Computed values

Crystal  Space group  System  Method  γ_surf [J m-2]
YSb3Te6 (10-1) surface  P21/m, No. 11  -  r2SCAN+rVV10  0.24
double perovskite Ca2LuNbO6 (11-3) surface  -  -  r2SCAN  1.30
Bi3TeS6 (10-2) surface  P-1, No. 2  -  r2SCAN+rVV10  0.30
Ag16Zn8Sn7MoTe8S24 (110) surface  Cm, No. 8  -  r2SCAN+rVV10  0.56
Nb5Se2S2 (001) surface  C2/m, No. 12  -  r2SCAN  0.74
Nb5GaSn2 (112) surface  I4/mcm, No. 140  -  r2SCAN  1.95
ScPtCd  Cmcm  (130) surface  r2SCAN  1.12
CaWO4  I41/a  (114) surface  r2SCAN+U  0.69